Computed values

single Al adatom at a close-packed step of fcc Co(100) / RPBE / nearest-neighbor Co distance at the step foot: 2.47 Å / QTAIM charge at the foot of the step: 0.97 e / magnitude of the Hirshfeld spin moment at the step's foot: 0.11 μ_B
heavily manganese-doped 4H-SiC (P6_3mc) with 1.56% silicon-site substitution (7.6×10²⁰ cm⁻³), r2SCAN cell dimensions of the dopant-free crystal, periodic neutral dopants, k site 4-fold coordinated by C, local point group 3m, spin-orbit effects excluded / HSE06 on r2SCAN geometries (remark: not checked against measurements; another form is close in energy, and other methods may prefer it) / calculated second-lowest majority-spin in-gap impurity band, mean energy above the VBM: 2.05 eV / calculated bottom of the second-lowest in-gap impurity band in the majority-spin channel, referenced to the valence band maximum: 2.02 eV / calculated top of the second-lowest majority-spin impurity band in the gap above the valence band edge: 2.16 eV / filling of the second-lowest majority-spin dopant-induced band in the gap: 0.0 % / share on Mn of the second-lowest majority-spin impurity band in the gap: 48 % / percentage of the second-lowest-energy majority-spin dopant-induced gap band residing on atoms next to manganese: 25 %
gas-phase ion-pair formation e⁻ + Sc(OH)(OiPr)2 → Sc(OiPr)2⁺ + OH⁻ + e⁻ / r2SCAN-D4//ωB97X-D3(BJ) (remark: not checked against measurements) / thermodynamic energy threshold E_thr at 0 K: 9.08 eV
beta-Si3N4 in P63/m, C on Si's site next to Ti on Si's site, net spin 0 μB at charge 0 and 1 μB at charge -1, in a metastable form at charge 0 / HSE06 (remark: from an extrapolated curve; such barriers missed their lab check, and real ones can be far lower) / classical thermal barrier for electron capture from the 1D configuration-coordinate model, starting charge state 0: 1.65 eV
polar orthorhombic (Pca21) ZrO2 with Si on 3.12% of the cation sites and Sn on 3.12% of the cation sites, stress-free, one quasi-random Zr30SiSnO64 cell, single domain, axis 1 the long one and 3 along the polarization as counted from fluorite / PBEsol (remark: not checked against measurements) / piezoelectric coefficient e33: -1.93 C m⁻² / piezoelectric coefficient e31: -2.29 C m⁻² / piezoelectric coefficient e32: -2.07 C m⁻² / piezoelectric coefficient e15: -0.41 C m⁻² / piezoelectric coefficient e24: 1.12 C m⁻²
a-Ga-Zn-O (cation ratio Ga:Zn = 5:1), O atom (bonded to 2 Ga; to 3 Ga without the defect; 3.48 Å from the defect) at interstitial H (charge -1; as a hydroxyl; nearest metals Zn at 2.3 Å, Ga at 2.3 Å, Ga at 2.4 Å, Ga at 2.7 Å and Ga at 3.0 Å) / HSE06 on r2SCAN geometries (remark: such values missed their lab check; a learned potential made the glass; metals trap two of the electrons; includes a lasting rearrangement of the glass) / ¹⁷O quadrupole coupling constant (C_Q): -5.88 MHz
alpha-Al2O3 in R-3c, No. 167, Ag substitutional on Al, charge -1, spin 1/2, about C1 symmetry, nucleus: O with 3 Al at 1.83 to 1.97 Å and 1 Ag at 2.17 Å, 2.17 Å from the atom with the most spin / r2SCAN on HSE06 geometries / oxygen-17 quadrupole coupling constant (QCC): 2.20 MHz / spin-up minus spin-down electron count in the atom's Voronoi cell: 0.142 electrons
sinoite (Si2N2O), Al substitutional on Si paired with an Al substitutional on Si, charge 0, spin 1, about C1 symmetry, nucleus: N with 1 Si at 1.73 Å and 2 Al at 1.86 to 1.87 Å, with the most spin / r2SCAN on HSE06 geometries (remark: in a test radical the isotropic part was over 25% off the all-electron value) / isotropic part of the nitrogen-14 hyperfine tensor: 22.2 MHz / ¹⁴N dipolar HFCC A_dip (A∥ = A_iso + 2A_dip): 18.0 MHz